crystal; symmetry; system; theory; remark; result
ordered AlSb0.75As0.25; P-43m, cubic; C interstitial, chemically ordered alloy; DD-RSH-CAM; "a lower state may be missing; this method missed its lab check on levels"; "zero phonon line (hole capture at charge -1) 0.88 eV; relaxation energy (hole capture at charge -1) 0.71 eV"
cubic scandium sesquioxide; Ia-3, cubic; Nb-for-Sc substitution, site 8a, first coordination shell 6 × O, average site–O distance 2.12 Å; HSE06 hybrid DFT; -; "zero phonon line (hole capture at charge +1) 3.57 eV; relaxation energy (hole capture at charge +1) 1.09 eV; mean phonon energy (hole capture at charge +1) 76 meV; lower bound on the Huang Rhys factor (hole capture at charge +1) 14.3; classical barrier to nonradiative capture (hole capture at charge +1) 1.41 eV; emission peak if radiative (hole capture at charge +1) 2.48 eV"
α-dibismuth tritelluride; -; H-for-Te substitution, site 6c, coordination 3 Bi + 2 Te, d_mean = 3.36 Å; r2SCAN+rVV10 with HSE06 band edges; this method missed its lab check on levels; "zero phonon line (electron capture at charge -2) 0.68 eV; relaxation energy (electron capture at charge -2) 0.72 eV"
paraguanajuatite (dibismuth triselenide); -; Fe-for-Bi substitution; DD-RSH-CAM; this method missed its lab check on levels; "zero phonon line (electron capture at charge 0) 0.57 eV; relaxation energy (electron capture at charge 0) 0.31 eV; mean phonon energy (electron capture at charge 0) 17 meV; lower bound on the Huang Rhys factor (electron capture at charge 0) 18.0; classical barrier to nonradiative capture (electron capture at charge 0) 0.05 eV"
YAl3N4; Cm; Ag on Al's site, an ordered alloy, on the 2a site with 4 N neighbours at a mean 1.96 Å; r2SCAN with HSE06 band edges; -; "zero phonon line (electron capture at charge -1) 2.14 eV; relaxation energy (electron capture at charge -1) 0.54 eV; mean phonon energy (electron capture at charge -1) 65 meV; lower bound on the Huang Rhys factor (electron capture at charge -1) 8.3; classical barrier to nonradiative capture (electron capture at charge -1) 1.19 eV; emission width at 300 K (electron capture at charge -1) 0.48 eV"
ordered Ga0.5Al0.5Sb; P-4m2, tetragonal; Ta interstitial, chemically ordered alloy; HSE06 hybrid DFT; "a lower state may be missing; this method missed its lab check on levels"; "zero phonon line (electron capture at charge +2) 0.60 eV; relaxation energy (electron capture at charge +2) 0.11 eV; mean phonon energy (electron capture at charge +2) 21 meV; lower bound on the Huang Rhys factor (electron capture at charge +2) 5.3; classical barrier to nonradiative capture (electron capture at charge +2) 0.55 eV; emission peak if radiative (electron capture at charge +2) 0.49 eV"
InAl3As4; P-43m; interstitial Fe, an ordered alloy; HSE06 hybrid DFT; "a lower state may be missing; this method missed its lab check on levels"; "zero phonon line (electron capture at charge +2) 1.47 eV; relaxation energy (electron capture at charge +2) 0.14 eV; mean phonon energy (electron capture at charge +2) 30 meV; classical barrier to nonradiative capture (electron capture at charge +2) 3.07 eV; emission peak if radiative (electron capture at charge +2) 1.32 eV; emission width at 300 K (electron capture at charge +2) 0.21 eV"
ordered Sc0.125Al0.875N; Cm, monoclinic; Li interstitial, chemically ordered alloy; HSE06 hybrid DFT; "a lower state may be missing; this method missed its lab check on levels"; "zero phonon line (hole capture at charge 0) 5.12 eV; relaxation energy (hole capture at charge 0) 1.07 eV; mean phonon energy (hole capture at charge 0) 73 meV; lower bound on the Huang Rhys factor (hole capture at charge 0) 14.6; classical barrier to nonradiative capture (hole capture at charge 0) 3.83 eV; emission peak if radiative (hole capture at charge 0) 4.05 eV"
2H-MoSe2; P63/mmc; Bi on Se's site; DD-RSH-CAM; this method missed its lab check on levels; "zero phonon line (electron capture at charge 0) 1.14 eV; relaxation energy (electron capture at charge 0) 0.08 eV; emission peak if radiative (electron capture at charge 0) 1.06 eV; emission width at 300 K (electron capture at charge 0) 0.15 eV"
zinc-blende boron nitride; -; Au interstitial; r2SCAN with HSE06 band edges; "a lower state may be missing; not converged with the cell's size; the guest may have taken a host atom's site"; "zero phonon line (hole capture at charge -1) 3.06 eV; relaxation energy (hole capture at charge -1) 0.56 eV; mean phonon energy (hole capture at charge -1) 115 meV; lower bound on the Huang Rhys factor (hole capture at charge -1) 4.8; classical barrier to nonradiative capture (hole capture at charge -1) 2.80 eV; emission width at 300 K (hole capture at charge -1) 0.60 eV"
cristobalite-like germanium(IV) selenide; I-42d, tetragonal; Au interstitial; DD-RSH-CAM; "a lower state may be missing; this method missed its lab check on levels"; "zero phonon line (hole capture at charge 0) 2.34 eV; relaxation energy (hole capture at charge 0) 0.84 eV; mean phonon energy (hole capture at charge 0) 18 meV; lower bound on the Huang Rhys factor (hole capture at charge 0) 46.8; classical barrier to nonradiative capture (hole capture at charge 0) 0.66 eV; emission peak if radiative (hole capture at charge 0) 1.49 eV"
alpha-tellurium(IV) oxide; P4_12_12, tetragonal; Ag interstitial; HSE06 hybrid DFT; "a lower state may be missing; this method missed its lab check on levels"; "zero phonon line (electron capture at charge +2) 3.67 eV; relaxation energy (electron capture at charge +2) 1.21 eV; mean phonon energy (electron capture at charge +2) 50 meV; classical barrier to nonradiative capture (electron capture at charge +2) 1.25 eV; emission peak if radiative (electron capture at charge +2) 2.46 eV; emission width at 300 K (electron capture at charge +2) 0.67 eV"
rhombohedral LaAlO3; R-3c; Ru on La's site; r2SCAN with HSE06 band edges; -; "zero phonon line (hole capture at charge -1) 2.76 eV; relaxation energy (hole capture at charge -1) 0.97 eV; mean phonon energy (hole capture at charge -1) 62 meV; lower bound on the Huang Rhys factor (hole capture at charge -1) 15.5; classical barrier to nonradiative capture (hole capture at charge -1) 0.82 eV; emission width at 300 K (hole capture at charge -1) 0.63 eV"
2H-MoTe2; P63/mmc; vanadium (V, which isn't a vacancy) on Mo's site; HSE06 hybrid DFT; this method missed its lab check on levels; "zero phonon line (electron capture at charge 0) 0.91 eV; relaxation energy (electron capture at charge 0) 0.03 eV; emission peak if radiative (electron capture at charge 0) 0.88 eV; emission width at 300 K (electron capture at charge 0) 0.09 eV"
Ga3AlP4; P-43m; Ni on Al's site, an ordered alloy; r2SCAN with HSE06 band edges; this method missed its lab check on levels; "zero phonon line (electron capture at charge 0) 1.39 eV; relaxation energy (electron capture at charge 0) 0.19 eV; mean phonon energy (electron capture at charge 0) 29 meV; lower bound on the Huang Rhys factor (electron capture at charge 0) 6.8; classical barrier to nonradiative capture (electron capture at charge 0) 1.82 eV; emission width at 300 K (electron capture at charge 0) 0.25 eV"
galena (lead monosulfide); Fm-3m, cubic; Rh-for-Pb substitution; HSE06 hybrid DFT; this method missed its lab check on levels; zero phonon line (hole capture at charge 0) 0.48 eV